Calculated properties

Within TM, tetragonal MgBeSi2As4 in #82 is found to have a direction-averaged hole mass m_h (harmonic mean) of 0.272 m_e.
orthorhombic MgGeZn2S4 in #25 was studied in r2SCAN, where its direction-averaged hole mass m_h (harmonic mean) equals 0.771 m_e and its maximum zone-centre phonon frequency ω_max of the modelled cell equals 391.9 1/cm.
Within SOGGA, trigonal Sr3Se2Te in #164 is found to have a direction-averaged hole mass m_h (harmonic mean) of 0.406 m_e, an arithmetic mean of the Voigt and Reuss shear moduli of 26.47 GPa, a VRH Young's modulus of 65.67 GPa, an elastic constant C11 of 75.11 GPa and an elastic constant C12 of 21.38 GPa.
Within PBEsol, tetragonal KRb2TeF in #123 is found to have a direction-averaged hole mass m_h (harmonic mean) of 0.575 m_e, an arithmetic mean of the Voigt and Reuss shear moduli of 13.30 GPa, a VRH Young's modulus of 32.94 GPa, an elastic constant C11 of 44.41 GPa and an elastic constant C12 of 7.59 GPa.
orthorhombic Rb2AuAs in #63 was studied in r2SCAN, where its direction-averaged hole mass m_h (harmonic mean) equals 1.465 m_e.
orthorhombic ordered ZnSe0.25Te0.75 in #38 was studied in r2SCAN, where its direction-averaged hole mass m_h (harmonic mean) equals 0.255 m_e.
cubic SrCaAuP in #216 was studied in LDA, where its direction-averaged hole mass m_h (harmonic mean) equals 0.117 m_e.
Within PBEsol, rhombohedral La3Au3Sb2AsH3 in #146 (remark: doubtful: the gap is so narrow that the bands may be inverted) is found to have a direction-averaged hole mass m_h (harmonic mean) of 0.158 m_e.
K2Li2PtO4 in C2/m was studied in MGGAC, where its direction-averaged hole mass m_h (harmonic mean) equals 3.204 m_e.
CaMg2CdO4 in Cmmm was studied in r2SCAN, where its direction-averaged hole mass m_h (harmonic mean) equals 0.939 m_e, its maximum zone-centre phonon frequency ω_max of the modelled cell equals 585.3 1/cm and its alloy formation enthalpy from the Cmmm parent compounds Mg3CdO4 and Ca3CdO4 equals 108.9 meV atom⁻¹.
Within PBEsol, tetragonal Na2TlSbSe4 in #121 (remark: doubtful) is found to have a direction-averaged hole mass m_h (harmonic mean) of 0.972 m_e.
Within rVV10, monoclinic CaMgK2I6 in #6 is found to have a direction-averaged hole mass m_h (harmonic mean) of 1.073 m_e, an arithmetic mean of the Voigt and Reuss shear moduli of 5.75 GPa, a VRH Young's modulus of 15.55 GPa, a ν_H of 0.352 and a longitudinal wave velocity of the polycrystalline aggregate of 2.567 km s⁻¹.
Within r2SCAN+D3(BJ), rhombohedral SbGaSSe2 in #160 (remark: doubtful) is found to have a direction-averaged hole mass m_h (harmonic mean) of 0.833 m_e.
CuAu-type CuInS2 was studied in r2SCAN+SOC (remark: doubtful: the gap is so narrow that the bands may be inverted), where its direction-averaged hole mass m_h (harmonic mean) equals 0.260 m_e. In experiments on CuInS2 (roquesite, I-42d), the hole mass is 1.3 m_e (Hall effect).
HfGeO4 in Cmmm was studied in r2SCAN, where its direction-averaged hole mass m_h (harmonic mean) equals 1.659 m_e, its arithmetic mean of the Voigt and Reuss shear moduli equals 125.8 GPa, its VRH Young's modulus equals 321.5 GPa, its ν_H equals 0.278 and its longitudinal wave velocity of the polycrystalline aggregate equals 7.154 km s⁻¹.
Within HSE06, tetragonal Lu2GeMoO8 in #82 (remark: doubtful) is found to have a direction-averaged hole mass m_h (harmonic mean) of 3.803 m_e.
tetragonal ordered Ge0.3Si0.7 in #119 was studied in mTASK, where its direction-averaged hole mass m_h (harmonic mean) equals 0.202 m_e.
tetragonal ordered MgSe0.5Te0.5 in #123 was studied in r2SCAN, where its direction-averaged hole mass m_h (harmonic mean) equals 0.383 m_e.
rhombohedral PbBi2S4 in #166 was studied in rVV10, where its direction-averaged hole mass m_h (harmonic mean) equals 0.418 m_e, its arithmetic mean of the Voigt and Reuss shear moduli equals 23.87 GPa, its VRH Young's modulus equals 60.09 GPa, its elastic constant C11 equals 90.90 GPa and its elastic constant C12 equals 27.49 GPa.
Within LAK, monoclinic RbLiMg3O4 in #8 (remark: doubtful) is found to have a direction-averaged hole mass m_h (harmonic mean) of 4.583 m_e.
Within r2SCAN, rhombohedral MgCN2 in #166 (P = 16 GPa) is found to have a direction-averaged hole mass m_h (harmonic mean) of 1.046 m_e.
tetragonal K2LiScI2Br4 in #87 was studied in r2SCAN, where its direction-averaged hole mass m_h (harmonic mean) equals 1.862 m_e, its maximum zone-centre phonon frequency ω_max of the modelled cell equals 255.4 1/cm and its alloy formation enthalpy from the I4/m parent compounds K2LiScBr6 and K2LiScI6 equals -2.086 meV atom⁻¹.
Within PBEsol, In2GaAl2As5 in I-4m2 is found to have a direction-averaged hole mass m_h (harmonic mean) of 0.094 m_e, an arithmetic mean of the Voigt and Reuss shear moduli of 33.90 GPa, a VRH Young's modulus of 86.51 GPa, an elastic constant C11 of 116.7 GPa and an elastic constant C12 of 27.55 GPa.
tetragonal KCd2AlS4 in #121 was studied in r2SCAN (remark: doubtful), where its direction-averaged hole mass m_h (harmonic mean) equals 0.580 m_e.
Within LDA, Rb2AgBiCl6 in Fm-3m (on the lattice of Cs2AgBiCl6) is found to have a direction-averaged hole mass m_h (harmonic mean) of 0.400 m_e.
Within r2SCAN, MgTlBi in F-43m (remark: doubtful) is found to have a direction-averaged hole mass m_h (harmonic mean) of 0.126 m_e.
Within r2SCAN+rVV10, rhombohedral CdB2TiO6 in #148 is found to have a direction-averaged hole mass m_h (harmonic mean) of 1.101 m_e.
triclinic InGaAlBAsN3 in #1 was studied in PBEsol (remark: doubtful), where its direction-averaged hole mass m_h (harmonic mean) equals 0.639 m_e.
Within SG4, triclinic LaY5Sc2O12 in #1 (remark: doubtful) is found to have a direction-averaged hole mass m_h (harmonic mean) of 2.201 m_e.
Within HSE06, monoclinic ordered ZnSe0.5S0.25Te0.25 in #6 is found to have a direction-averaged hole mass m_h (harmonic mean) of 0.322 m_e.
Within r2SCAN, tetragonal ordered YSc0.5In0.5N2 in #123 (remark: doubtful: the gap is so narrow that the bands may be inverted) is found to have a direction-averaged hole mass m_h (harmonic mean) of 0.567 m_e.
trigonal Mg6Te5S in #157 was studied in PBEsol, where its direction-averaged hole mass m_h (harmonic mean) equals 0.509 m_e, its arithmetic mean of the Voigt and Reuss shear moduli equals 12.06 GPa, its VRH Young's modulus equals 32.81 GPa, its maximum zone-centre phonon frequency ω_max of the modelled cell equals 319.1 1/cm, its alloy formation enthalpy from the P63mc parent compounds MgTe and MgS equals 12.80 meV atom⁻¹ and its ν_H equals 0.361.